Simulation summary

mBEEF gives Ag at the Sn position in 1T-SnS2 (1 in 9) a net spin magnetisation per cell of 1 μB and a largest local magnetic moment (spin contribution) of 0.202 μB.

rVV10 predicts that a two-dimensional crystal of ZrSn2S2Se4 [Cm, No. 8] (2 layers) has a cleavage energy Ecl of 0.38 J m⁻².

HSE12s predicts that Hf2RuRh [Fm-3m] has a density of states within about 0.4 eV of the Fermi energy of 0.630 states/eV per atom.

PBEsol gives Cd at the In position (site 1 of 3) in intermetallic IrIn6 [P4/mmm, No. 123] (1 in 24) a ΔE_sub of 0.05 eV.